DFT results

[r²SCAN] amorphous oxide of In and Zn in the atomic ratio 1:2, In atom (bonded to 4 O; 3.66 Å from the defect) at an O vacancy with one H 2.5 Å away (charge -1; as H on metal; the missing O was bonded to 1 In and 3 Zn; the metals nearest to the vacant site are In at 1.6 Å, Zn at 1.8 Å, Zn at 1.8 Å, Zn at 2.1 Å and In at 3.4 Å) (remark: not checked against measurements; a learned potential made the glass; it may ionize in a larger cell; metals trap two of the electrons, and in HSE06 such forms are almost never as stable as charge +1; without the cell's charged background, about 0.2 eV higher per unit of positive charge; with the core hole its sign may differ): initial-state In 1s binding energy relative to the average for indium in the defect-free film = 0.32 eV, In 1s binding energy shift without final-state effects, relative to the same atom in the absence of the defect = 0.17 eV
[r²SCAN] a-InGaZnO (In:Ga:Zn = 3:2:1), In atom (bonded to 5 O; 2.69 Å from the defect) at interstitial H (charge -1; as a hydroxyl; nearest metals Ga at 2.6 Å, In at 2.7 Å, In at 2.8 Å, In at 3.0 Å and In at 3.4 Å) (remark: not checked against measurements; a learned potential made the glass; it may ionize in a larger cell; metals trap two of the electrons, and in HSE06 such forms are almost never as stable as charge +1; without the cell's charged background, about 0.2 eV higher per unit of positive charge; with the core hole its sign may differ): initial-state In 1s binding energy relative to the average for indium in the defect-free film = -0.01 eV, In 1s binding energy shift without final-state effects, relative to the same atom in the absence of the defect = 0.17 eV
[r²SCAN] a-InGaZnO (In:Ga:Zn = 4:1:1), In atom (neighbours O at 2.11, 2.13, 2.15, 2.15 and 2.19 Å; H at 1.95 Å; nearest metal In at 2.98 Å; 1.95 Å from the defect) at an O vacancy holding two H (charge +2; as one H on metal and a hydroxyl; the missing O was bonded to 4 In; nearest metals In at 2.1 Å, In at 2.3 Å, In at 2.5 Å, In at 2.6 Å and Ga at 3.3 Å) (remark: not checked against measurements; a learned potential made the glass; without the cell's charged background, about 0.2 eV higher per unit of positive charge; with the core hole its sign may differ): initial-state In 1s binding energy relative to the average for indium in the defect-free film = 0.24 eV, In 1s binding energy shift without final-state effects, relative to the same atom in the absence of the defect = 0.38 eV
[r²SCAN] amorphous In-Ga-Zn oxide (In:Ga:Zn = 10:1:1), In atom (bonded to 5 O; to 6 O without the defect; 3.82 Å from the defect) at interstitial H (charge +1; as a hydroxyl; nearest metals Zn at 2.5 Å, In at 2.8 Å, In at 2.9 Å, In at 3.0 Å and In at 3.0 Å) (remark: not checked against measurements; a learned potential made the glass; the structure isn't a minimum in HSE06; includes a lasting rearrangement of the glass; without the cell's charged background, about 0.2 eV higher per unit of positive charge; with the core hole its sign may differ): initial-state In 1s binding energy relative to the average for indium in the defect-free film = -0.18 eV, In 1s binding energy shift without final-state effects, relative to the same atom in the absence of the defect = 0.11 eV
[r²SCAN] amorphous In-Ga-Zn oxide (In:Ga:Zn = 2:1:1), In atom (bonded to 6 O; 3.79 Å from the defect) at an O vacancy holding one H (charge -1; as H on metal; the missing O was bonded to 1 In, 1 Ga and 1 Zn; nearest metals Ga at 1.5 Å, In at 1.9 Å, Zn at 2.4 Å, Ga at 3.4 Å and Ga at 3.6 Å) (remark: not checked against measurements; a learned potential made the glass; it may ionize in a larger cell; metals trap two of the electrons, and in HSE06 such forms are almost never as stable as charge +1; without the cell's charged background, about 0.2 eV higher per unit of positive charge; with the core hole its sign may differ): initial-state In 1s binding energy relative to the average for indium in the defect-free film = 0.01 eV, In 1s binding energy shift without final-state effects, relative to the same atom in the absence of the defect = 0.00 eV
[r²SCAN] amorphous oxide of In and Ga in the atomic ratio 2:1, In atom (bonded to 5 O; to 6 O without the defect; 2.60 Å from the defect) at an O vacancy holding one H (charge -1; as H on metal; the missing O was bonded to 2 In and 1 Ga; nearest metals Ga at 1.5 Å, In at 2.0 Å, In at 2.6 Å, In at 3.2 Å and Ga at 3.2 Å) (remark: not checked against measurements; a learned potential made the glass; it may ionize in a larger cell; metals trap two of the electrons, and in HSE06 such forms are almost never as stable as charge +1; without the cell's charged background, about 0.2 eV higher per unit of positive charge; with the core hole its sign may differ): initial-state In 1s binding energy relative to the average for indium in the defect-free film = 0.25 eV, In 1s binding energy shift without final-state effects, relative to the same atom in the absence of the defect = 0.18 eV
[r²SCAN] a-InGaZnO (In:Ga:Zn = 3:1:1), In atom (bonded to 6 O; 3.99 Å from the defect) at an O vacancy with one H 2.1 Å away (charge -1; as H on metal; the missing O was bonded to 1 In and 3 Zn; the metals nearest to the vacant site are Zn at 1.6 Å, Zn at 1.9 Å, In at 2.0 Å, Zn at 2.7 Å and Zn at 3.3 Å) (remark: not checked against measurements; a learned potential made the glass; it may ionize in a larger cell; metals trap two of the electrons, and in HSE06 such forms are almost never as stable as charge +1; without the cell's charged background, about 0.2 eV higher per unit of positive charge; with the core hole its sign may differ): initial-state In 1s binding energy relative to the average for indium in the defect-free film = -0.04 eV, In 1s binding energy shift without final-state effects, relative to the same atom in the absence of the defect = -0.22 eV
[r²SCAN] a-InGaZnO (In:Ga:Zn = 1:4:1), In atom (bonded to 5 O; 3.83 Å from the defect) at interstitial H (charge -1; as a hydroxyl; nearest metals Ga at 2.4 Å, Ga at 2.5 Å, In at 2.5 Å, Ga at 3.3 Å and Ga at 3.5 Å) (remark: not checked against measurements; a learned potential made the glass; the structure isn't a minimum in HSE06; metals trap two of the electrons, and in HSE06 such forms are almost never as stable as charge +1; includes a lasting rearrangement of the glass; without the cell's charged background, about 0.2 eV higher per unit of positive charge; with the core hole its sign may differ): initial-state In 1s binding energy relative to the average for indium in the defect-free film = 0.19 eV, In 1s binding energy shift without final-state effects, relative to the same atom in the absence of the defect = 0.01 eV
[r²SCAN] amorphous oxide of In and Zn in the atomic ratio 5:1, In atom (with a share of the trapped electrons; neighbours O at 2.15, 2.31 and 2.47 Å; nearest metal In at 2.91 Å; 2.2 Å from the defect) at an O vacancy holding one H (charge -1; as H on metal; the missing O was bonded to 4 In; nearest metals In at 2.0 Å, In at 2.2 Å, In at 2.3 Å, In at 2.4 Å and Zn at 3.3 Å) (remark: not checked against measurements; a learned potential made the glass; it may ionize in a larger cell; metals trap two of the electrons, and in HSE06 such forms are almost never as stable as charge +1; without the cell's charged background, about 0.2 eV higher per unit of positive charge; with the core hole its sign may differ): initial-state In 1s binding energy relative to the average for indium in the defect-free film = 0.54 eV, In 1s binding energy shift without final-state effects, relative to the same atom in the absence of the defect = 0.38 eV
[r²SCAN] a-InGaZnO (In:Ga:Zn = 2:1:3), In atom (bonded to 5 O and 1 H; to 6 O without the defect; 2.04 Å from the defect) at an O vacancy holding one H (charge +1; as H on metal; the missing O was bonded to 4 In; nearest metals In at 2.1 Å, In at 2.2 Å, In at 2.4 Å, In at 2.7 Å and Zn at 3.0 Å) (remark: not checked against measurements; a learned potential made the glass; without the cell's charged background, about 0.2 eV higher per unit of positive charge; with the core hole its sign may differ): initial-state In 1s binding energy relative to the average for indium in the defect-free film = 0.06 eV, In 1s binding energy shift without final-state effects, relative to the same atom in the absence of the defect = 0.35 eV
[r²SCAN] amorphous In-Ga-Zn oxide (In:Ga:Zn = 2:3:1), In atom (bonded to 5 O; to 4 O without the defect; 3.83 Å from the defect) at an O vacancy holding one H (charge +1; as H on metal; the missing O was bonded to 2 Ga and 1 Zn; nearest metals Ga at 1.7 Å, Zn at 2.2 Å, Ga at 2.2 Å, Zn at 2.8 Å and Ga at 3.2 Å) (remark: not checked against measurements; a learned potential made the glass; includes a lasting rearrangement of the glass; without the cell's charged background, about 0.2 eV higher per unit of positive charge; with the core hole its sign may differ): initial-state In 1s binding energy relative to the average for indium in the defect-free film = 0.10 eV, In 1s binding energy shift without final-state effects, relative to the same atom in the absence of the defect = -0.26 eV
[r²SCAN] amorphous In2O3, In atom (bonded to 5 O and 1 H; to 6 O without the defect; 1.92 Å from the defect) at an O vacancy holding one H (charge +1; as H on metal; the missing O was bonded to 4 In; nearest metals In at 2.0 Å, In at 2.1 Å, In at 2.2 Å, In at 2.9 Å and In at 3.5 Å) (remark: not checked against measurements; a learned potential made the glass; without the cell's charged background, about 0.2 eV higher per unit of positive charge; with the core hole its sign may differ): initial-state In 1s binding energy relative to the average for indium in the defect-free film = 0.10 eV, In 1s binding energy shift without final-state effects, relative to the same atom in the absence of the defect = 0.31 eV
[r²SCAN] amorphous oxide of In and Zn in the atomic ratio 2:1, In atom (bonded to 6 O; 2.03 Å from the defect) at an O vacancy (charge +2; the missing O was bonded to 3 In and 1 Zn; nearest metals In at 2.0 Å, Zn at 2.4 Å, In at 2.5 Å, In at 2.6 Å and Zn at 3.2 Å) (remark: not checked against measurements; a learned potential made the glass; without the cell's charged background, about 0.2 eV higher per unit of positive charge; with the core hole its sign may differ): initial-state In 1s binding energy relative to the average for indium in the defect-free film = -0.34 eV, In 1s binding energy shift without final-state effects, relative to the same atom in the absence of the defect = 0.00 eV
[r²SCAN] amorphous InGaZnO₄ cooled from the melt at 3 K/ps, In atom (bonded to 6 O; 3.37 Å from the defect) at interstitial H (charge +1; as a hydroxyl; nearest metals Ga at 2.5 Å, In at 2.7 Å, Ga at 2.9 Å, In at 3.1 Å and Zn at 3.1 Å) (remark: not checked against measurements; a learned potential made the glass; without the cell's charged background, about 0.2 eV higher per unit of positive charge; with the core hole its sign may differ): initial-state In 1s binding energy relative to the average for indium in the defect-free film = -0.25 eV, In 1s binding energy shift without final-state effects, relative to the same atom in the absence of the defect = 0.02 eV
[r²SCAN] amorphous oxide of In and Ga in the atomic ratio 3:1, In atom (bonded to 6 O; 3.52 Å from the defect) at interstitial H (charge -1; as H on metal; nearest metals In at 1.8 Å, In at 1.9 Å, In at 3.0 Å, In at 3.1 Å and In at 3.1 Å) (remark: not checked against measurements; a learned potential made the glass; usually not the lowest form at this charge; without the cell's charged background, about 0.2 eV higher per unit of positive charge; with the core hole its sign may differ): initial-state In 1s binding energy relative to the average for indium in the defect-free film = -0.69 eV, In 1s binding energy shift without final-state effects, relative to the same atom in the absence of the defect = 0.00 eV
[r²SCAN] amorphous In-Ga oxide (In:Ga = 1:2), In atom (bonded to 6 O; to 5 O without the defect; 3.98 Å from the defect) at an O vacancy (charge +2; the missing O was bonded to 1 In and 2 Ga; nearest metals In at 2.1 Å, Ga at 2.2 Å, Ga at 2.4 Å, Ga at 3.0 Å and Ga at 3.7 Å) (remark: not checked against measurements; a learned potential made the glass; includes a lasting rearrangement of the glass; without the cell's charged background, about 0.2 eV higher per unit of positive charge; with the core hole its sign may differ): initial-state In 1s binding energy relative to the average for indium in the defect-free film = 0.19 eV, In 1s binding energy shift without final-state effects, relative to the same atom in the absence of the defect = -0.37 eV
[r²SCAN] a-InGaZnO (In:Ga:Zn = 2:1:2), In atom (neighbours O at 2.04, 2.15, 2.30, 2.34 and 2.39 Å; H at 1.85 Å; nearest metal Zn at 3.03 Å; 1.85 Å from the defect) at an O vacancy holding two H (charge 0; as two H on metals; the missing O was bonded to 2 In and 1 Zn; nearest metals Zn at 2.0 Å, In at 2.1 Å, Zn at 2.9 Å, In at 3.1 Å and Zn at 3.4 Å) (remark: not checked against measurements; a learned potential made the glass; includes a lasting rearrangement of the glass; with the core hole its sign may differ): initial-state In 1s binding energy relative to the average for indium in the defect-free film = 0.11 eV, In 1s binding energy shift without final-state effects, relative to the same atom in the absence of the defect = -0.03 eV